First-principles data

## molybdenum diarsenide in I4/mmm, #139
vdW-DF-C09 results
remark: doubtful
mean Fermi velocity: 5.517 10⁵ m/s

## Zn2MgNi in P4/mmm, #123
DFT (LDA) results
remark: doubtful
mean Fermi velocity: 7.048 10⁵ m/s

## Co3Cu in Cmmm
DFT (LDA) results
remark: doubtful
mean Fermi velocity: 2.618 10⁵ m/s

## niobium-tin in Pm-3m, #221
revPBE results
remark: doubtful
mean Fermi velocity: 2.926 10⁵ m/s